Fe13Ge2 (C2/m), wavelength: 633, thickness: 10 by r²SCAN => average C_abs/V of a small sphere in water (λ = 400–700 nm) 16.4 μm² per μm³, average C_abs/V of a small sphere in water (λ = 700–1350 nm) 5.2 μm² per μm³, imaginary part of the interband dielectric function averaged over 800–2500 nm 40.7